Calculated properties

Formula, Symmetry, Method, Volume [Å³/atom]
CoRu8, I4/mmm, SevenNet-0 (machine-learned potential), 13.7
CaPt2As, I-42d, HSE06, 25.3